DFT results

Calculations on YbZrSi2 in Amm2 with DFT-PBE (remark: doubtful) yield a D(E) averaged from about 0.2 eV below to about 0.2 eV above EF of 0.506 states/eV per atom and a ⟨vF⟩ of 3.922 10⁵ m/s.
Calculations on the (110) facet of MnNiAl2 in P4/mmm (4.0 Å thick layer) with DFT-PBE yield a D(E) averaged from about 0.2 eV below to about 0.2 eV above EF of 0.802 states/eV per atom, a spin polarisation of the electronic states near the Fermi level of -33.92 % and a maximum atom-resolved spin moment of 3.142 μ_B.
With r²SCAN+D3(BJ), we obtain for ordered BiSI0.25Cl0.75 in Pm a hole effective mass mh* harmonically averaged over directions of 0.808 m0 and a BiSCl–BiSI mixing energy (Pnma endmembers as reference) of 9.658 meV per atom.
With HSE06@PBE, we obtain for Ga3P2As in P3m1 a computed band gap Eg of 2.02 eV.